Calculated properties

CH2CCC adsorbed on Ru(10-15)
functional: rev-vdW-DF2
closest C(ads)–Ru(surf) contact: 1.99 Å
max. C-C bond length (adsorbate): 1.41 Å
d_max(C-H) within the adsorbate: 1.10 Å